Calculated properties

PBEsol run on InGaSb2 (space group P3m1) (remark: without LO-TO splitting) finished: top optical phonon = 207 cm⁻¹
PBE run on Ga2CaC2 (space group P2/m) (remark: without LO-TO splitting) finished: top optical phonon = 797 cm⁻¹
PBEsol run on W3Ge2Si4 (space group C2/m) (remark: without LO-TO splitting) finished: top optical phonon = 419 cm⁻¹
PET-OMat-S (machine-learned potential) run on InScN2 (space group R-3m) (remark: without LO-TO splitting) finished: top optical phonon = 545 cm⁻¹
PBE run on Sn2CuAu (space group P-3m1) (remark: without LO-TO splitting) finished: top optical phonon = 192 cm⁻¹
PBE run on TiTaSi2 (space group Immm) (remark: without LO-TO splitting) finished: top optical phonon = 375 cm⁻¹
PBEsol run on RbBa2PCl2 (space group P-6m2) (remark: without LO-TO splitting) finished: top optical phonon = 249 cm⁻¹
EAM (force field) run on Ni4Pd (space group C2/m) (remark: without LO-TO splitting) finished: top optical phonon = 279 cm⁻¹